First-principles data

## Al<sub>6</sub>Ag<sub>2</sub>NiCo<sub>3</sub> (I4mm, No. 107)
PBEsol+SOC results
remark: doubtful: it includes the strain energy of another functional's geometry
energy of mixing from Co2AgAl3 and Ni2AgAl3 in the P4/mmm structure: 7.497 meV/atom